First-principles data

rev-vdW-DF2 run on Ba3SrN4Cl2 (P1) finished: electronic density of states near the Fermi level (within about 0.2 eV) = 0.477 states/eV per atom
HSE06 run on NiAuIn2 (P-3m1) finished: electronic density of states near the Fermi level (within about 0.2 eV) = 0.340 states/eV per atom, mean Fermi velocity ⟨vF⟩ = 10.46 10⁵ m/s, isotropic shear modulus μ (Hill approximation) = 24.02 GPa, Young's modulus (Voigt–Reuss–Hill average) = 66.33 GPa, elastic tensor component C11 = 112.6 GPa, elastic tensor component C12 = 85.82 GPa
PBEsol run on Zn2Al (Cmmm) finished: electronic density of states near the Fermi level (within about 0.2 eV) = 0.293 states/eV per atom
PBEsol run on Ti6Si2C (P-62m) finished: electronic density of states near the Fermi level (within about 0.2 eV) = 0.388 states/eV per atom, isotropic shear modulus μ (Hill approximation) = 118.5 GPa, Young's modulus (Voigt–Reuss–Hill average) = 289.0 GPa, elastic tensor component C11 = 329.4 GPa, elastic tensor component C12 = 90.00 GPa, elastic tensor component C13 = 104.3 GPa